DFT results

When Ba2CuN2Ni in Pmmm is calculated with r2SCAN, the formation energy from the elements is -0.46 eV/atom.

When Li3O4Ta in I-43m is calculated with r2SCAN, the formation energy from the elements is -2.71 eV/atom.

When Al4LaNi in Cmcm is calculated with r2SCAN, the formation energy from the elements is -0.55 eV/atom.

Experimentally, CO3Pb (Pnma) has a formation enthalpy of -699.1 kJ/mol (orthorhombic, 298 K). When cerussite (CO3Pb) in Pnma is calculated with r2SCAN, the formation energy from the elements is -1.49 eV/atom.

We ran r2SCAN on Ca5GePd2 in Fmmm and found that its formation energy from the elements is -0.58 eV/atom.

We ran r2SCAN on ordered W0.75Mo0.25C in P-6m2 and found that its formation energy from the elements is -0.17 eV/atom.

When Ag2CoO2 in P-3m1 is calculated with r2SCAN, the formation energy from the elements is -0.79 eV/atom.

When CaBe2Ge2-type Ir2Si2Y is calculated with PBEsol, the formation energy from the elements is -1.10 eV/atom.

We ran r2SCAN on Ac2N2Th in P-3m1 and found that its formation energy from the elements is -1.17 eV/atom.

We ran optB86b-vdW on LiSbO2 in C2/c and found that its formation energy from the elements is -1.68 eV/atom.

When GaGe3La2Ni2 in Amm2 is calculated with LDA, the formation energy from the elements is -0.80 eV/atom.

When Bi5Rb4Te10 in R-3m is calculated with r2SCAN, the formation energy from the elements is -0.61 eV/atom.

When NdRhSi in P213 is calculated with r2SCAN, the formation energy from the elements is -1.02 eV/atom.

We ran PBE0 on GeLi2O3 in Cmc21 and found that its formation energy from the elements is -2.04 eV/atom.

When Li3Mg2SbTe2 in I-4m2 is calculated with r2SCAN, the formation energy from the elements is -0.96 eV/atom.

When CoKO2 in P4/nmm is calculated with r2SCAN+U, the formation energy from the elements is -1.44 eV/atom.

When COs2SiY in Cmcm is calculated with r2SCAN, the formation energy from the elements is -0.59 eV/atom.

When OsTh2 in P6/mmm is calculated with r2SCAN+rVV10, the formation energy from the elements is -0.05 eV/atom.

When LaPbSbTh in R3m is calculated with r2SCAN, the formation energy from the elements is -0.99 eV/atom.

We ran r2SCAN on InLaO2 in R-3m and found that its formation energy from the elements is -2.34 eV/atom.

We ran r2SCAN on Lu4Mg13Nd3 in P4/mmm and found that its formation energy from the elements is -0.10 eV/atom.

We ran r2SCAN+rVV10 on Au2BiPd7 in C2/m and found that its formation energy from the elements is -0.17 eV/atom.

When Co3GeU2 in P63/mmc is calculated with r2SCAN, the formation energy from the elements is -0.27 eV/atom.

When AgTi2NbS6 in R-3 is calculated with r2SCAN+rVV10, the formation energy from the elements is -1.24 eV/atom.